DFT results

Ge-I, defect pair of a substitutional Si dopant and a substitutional S dopant, at the measured lattice, charge +1, spin 1/2, about Cs symmetry, nucleus: Ge with 4 Ge at 2.42 to 2.44 Å, 2.42 Å from the atom with the most spin by DD-PBE0 on HSE06 geometries (remark: the isotropic part lacks core polarization) → isotropic component of the germanium-73 hyperfine tensor 1.36 MHz, ⁷³Ge dipolar hyperfine constant T (A∥ = a_iso + 2T) -1.30 MHz